| Compound | Case | Functional | Remark | log10 of the first-order rate constant for reaction of the adsorbed species, in s⁻¹, at 250 °C |
|---|---|---|---|---|
| Si(100)-2×1:H, with a single H on every dimer atom | reaction SnCl4 → SnCl3* + Cl*, A = 1.18 nm², P = 10 Pa | transition-state theory on optB88-vdW//r2SCAN+rVV10 | r2SCAN+rVV10 missed its lab check on sticking probabilities; with estimated vibrations | -2.8 |